Computed values

We ran PBE on cubic barium zirconate [Pm-3m] ((110) biaxial strain, ε = -1%) and found that its energy relative to the unstrained cell is 2.917 meV/atom and its mean in-plane stress, positive in tension is -3.096 GPa.
When Si2GeSn [Pmm2] (-1.6% biaxial strain in the (001) plane) is calculated with PBE, the energy relative to the unstrained cell is 5.042 meV/atom and the mean in-plane stress, positive in tension is -2.001 GPa.